- amorphous InGaZnO4, O atom (bonded to 2 In, 1 Ga and 1 Zn; 3.54 Å from the defect) at an O vacancy (charge 0; the missing O was bonded to 3 In and 1 Zn; nearest metals In at 1.3 Å, In at 2.1 Å, Zn at 2.2 Å, In at 2.9 Å and Ga at 3.0 Å): LAK on r2SCAN geometries (remark: such values missed their lab check; a learned potential made the glass) ¹⁷O QCC (C_Q) 1.62 MHz